Compound  Case  Functional  Remark  Result
F-modified AlN(0001) surface (3 F per 4 top Al) after exchanging 4.0 N per nm² for 3 F each  1.00 nm² surface cell  HSE06//r2SCAN+rVV10  a rebuilt layer, which a real surface needn't reach; the polar slab has an unscreened field  valence band maximum of the slab's upper half relative to vacuum -9.10 eV
amorphous In-Ga-Zn-O (In:Ga:Zn = 5:1:6)  Zn atom (bonded to 3 O; to 4 O without the defect; 3.12 Å from the defect) at interstitial H (charge -1; as a hydroxyl; nearest metals Zn at 2.5 Å, Zn at 2.6 Å, Ga at 2.7 Å, In at 2.7 Å and In at 2.8 Å)  DFT-r2SCAN  such values missed their lab check; a learned potential made the glass; it may ionize in a larger cell; metals trap two of the electrons, and in HSE06 such forms are almost never as stable as charge +1; includes a lasting rearrangement of the glass  nuclear quadrupole coupling constant C_Q of ⁶⁷Zn 28.7 MHz; asymmetry parameter of the nuclear quadrupole interaction 0.35